Simulation summary

crystal & symmetry & system & theory & remark & result \\
\hline
CuP4 & P21/c & - & MACE-MPA-0 (machine-learned potential) & - & volume 16.6 Å³/atom \\
intermetallic ScZn$_{2}$ & P6$_{3}$/mmc & zinc-site magnesium (Mg$_{\mathrm{Zn}}$) (6-fold site), sublattice concentration 1/24 & SG4 & - & density of states within about 0.4 eV of the Fermi level 0.859 states/eV per atom \\
TaNi2Al & Fm-3m & (110) surface, 6.3 Å film & r²SCAN & - & surface energy 2.24 J/m2 \\
SnSTe & C2 & neutral vacant sulfur site (Va$_{\mathrm{S}}$) (site 2 of 2), supercell of 24 atoms & r2SCAN+SOC & - & density of states within about 0.4 eV of the Fermi level 0.251 states/eV per atom \\
intermetallic LaYAgZn & P4mm & - & WC & doubtful: it includes the strain energy of another functional's geometry & formation energy -0.27 eV/atom \\
MoRh4Pt4 & I4/mmm & - & GGA-PBEsol & - & density of states within about 0.4 eV of the Fermi level 0.965 states/eV per atom \\
intermetallic Sr$_{5}$Pd$_{2}$Ag & Fmmm & neutral silver-on-palladium antisite (Ag$_{\mathrm{Pd}}$), supercell of 32 atoms & HSE & - & density of states within about 0.4 eV of the Fermi level 0.523 states/eV per atom \\
Ag4Al3 & C2/m & (110) surface, 8.3 Å film & HSE & doubtful: it includes the strain energy of another functional's geometry & surface energy 0.95 J/m2 \\
PbSnSSe & Cm & - & HSE & - & calculated widest gap near the Fermi level 1.224 eV; calculated gap between filled and empty levels 1.224 eV \\
Al$_{8}$C$_{3}$N$_{4}$ & R$\bar{3}$m & - & DFT-LDA & - & density of states within about 0.4 eV of the Fermi level 0.084 states/eV per atom \\
Ir3Zn2 & R-3m & (10-11) surface, 7.1 Å film & HSE & - & work function 4.80 eV \\
intermetallic Ta$_{2}$Ti$_{2}$Cu$_{3}$ & P3m1 & - & PET-OMAD-S (machine-learned potential) & - & transverse speed of sound in a polycrystal 2.568 km/s; elastic Debye temperature 351.3 K \\